Simulation summary

| Compound | Space group | Case | Functional | Remark | (0/-) CTL above the VBM [eV] | (0/-) CTL below the CBM [eV] |
|---|---|---|---|---|---|---|
| trigonal MgGeTeO6 | P-31c | Sb substitutional on Te | r²SCAN with HSE06 band edges | further charges may be stable | 1.72 | 3.01 |